First-principles data

We ran r²SCAN on the P63mc phase of AlN incorporating 1.3×10²¹ Sn atoms per cm³ in place of 2.78% of its Al atoms (without spin-orbit coupling, periodic arrangement of neutral dopant atoms, undoped bulk r2SCAN cell dimensions) (remark: not checked against measurements) and found that its calculated ⟨E⟩ − Ev of the majority-spin impurity band in the bandgap is 3.67 eV, its calculated E_bottom(in-gap impurity band, majority spin) − EV is 3.47 eV, its calculated height of the majority-spin in-gap dopant band top above the VB edge is 3.75 eV, its electron occupancy of the in-gap impurity band in the majority-spin channel is 100 %, its dopant (Sn) contribution to the spin-majority defect band in the gap is 31 % and its contribution of the atoms neighboring Sn to the majority-spin in-gap impurity band is 53 %. We ran transition-state theory on HSE06-D3(BJ)//r2SCAN+rVV10 with a ωB97M-V cluster correction on the reaction GeCl4(g) → GeCl3* + Cl* (dissociative adsorption) at the two atoms of the upper terrace's last dimer (bare Si and bare Si) on otherwise H-covered Si(001)-2×1 with rebonded SB steps (4.73 nm² cell) (remark: r2SCAN+rVV10 missed its lab check on barriers) and found that its log10 k_ads→TS (k in s⁻¹) at 800 °C is 11.0 and its log10 k_ads→TS (k in s⁻¹) at 1000 °C is 11.2. When the oxidative attack of aqueous H2O2, together with NH3, on the Si–Ge bond of the SiGe model cluster SiH(GeH3)2-GeH3 (multi-step oxidation pathway, 3 extra explicit waters, 1 mol L⁻¹ pre-associated etchant) is calculated with ωB97M-V/SMD//B3LYP-D4 (remark: this method missed its lab check; the change with temperature is unreliable; ωB97M-V's barriers for Ge and SiGe are far above those from measured etch rates), the Gibbs free energy barrier at 80 °C (largest rise from the reactants or any preceding minimum) is 93.4 kJ/mol and the per-bond log10 TST rate (rate in s⁻¹) for 1 M preassociated etchant at T = 80 °C is -0.9. When an O atom (bonded to 3 Al at 1.72 to 1.82 Å; 2.3 Å from the defect's centre; 2.6 Å into the amorphous Al2O3 from the interface) at an O vacancy (charge 0; 4.2 Å into the amorphous Al2O3 from the interface) in a stack of amorphous ZrO2 on amorphous Al2O3 is calculated with PBEsol ΔSCF on HSE06 geometries (remark: atoms' shifts narrowly missed their lab check; one small model of the interface; includes this model's interface dipole), the O 1s chemical shift from the average binding energy in the bulk-like region of the amorphous ZrO2 in the absence of the defect is 0.99 eV, the initial-state component of the O 1s binding-energy shift, referenced to the average peak position inside the pristine a-ZrO2 is -0.07 eV and the final-state relaxation component of the oxygen 1s photoemission shift from the average line inside the amorphous ZrO2 before the defect is introduced is 1.06 eV.